| compound | system | theory | remark | result |
|---|---|---|---|---|
| reactant-complex minimum on the gas-phase potential energy surface for the oxidative addition Pt(CH3)2 + H2S → PtH(CH3)2(SH) | S = 0 | r²SCAN-D4//ωB97X-D3(BJ) | not checked against measurements | enthalpy change from the free reactants at 298 K -82.4 kJ/mol |
| amorphous gallium-zinc oxide (5:1 Ga:Zn) | Ga atom (bonded to 4 O at 1.79 to 1.89 Å) (the higher in coupling of 2 such), melt-quench model no. 8, without defects | HSE06 on r²SCAN geometries | such values missed their lab check; a learned potential made the glass | ⁷¹Ga quadrupolar coupling constant C_Q 14.0 MHz |
| Si(001)-2×1 surface without adsorbates | band of the rock of SiH3 bonded to C (mixed with the motion of the slab's own bonds; skeletal bend at C bonded to four Si; the lower in wavenumber of 2 such; one mode per cell) at the reacting site after the step SiH4(g) → SiH3* + H* (at the two atoms of one dimer (bare Si and bare C)), 2.4 nm² supercell | DFT (PBEsol) | not checked against measurements; another conformer than in r2SCAN+rVV10; the product may have lower forms | infrared intensity per cell for polarization perpendicular to the surface 0.0 km/mol |
| B1 N1 | B primary knock-on atom (PKA), h-BN structure, bonded to 3 N, 192-atom cell, 0 K, r2SCAN+rVV10 lattice parameters, PKA direction [1 -0.49 -0.51 -0.02] in four-index notation, 31° off-bond, 0.1 Å impact parameter on the B atom 2.5 Å ahead, individual trajectory, recoil energy 67.5 eV | r²SCAN molecular dynamics | - | instantaneous KE of the primary recoil (t = 2.28 fs) 49.50 eV; instantaneous KE of the primary recoil (t = 2.97 fs) 43.70 eV; instantaneous KE of the primary recoil (t = 4.51 fs) 40.99 eV; instantaneous KE of the primary recoil (t = 7.01 fs) 24.78 eV; instantaneous KE of the primary recoil (t = 10.26 fs) 3.14 eV; instantaneous KE of the primary recoil (t = 15.11 fs) 2.22 eV |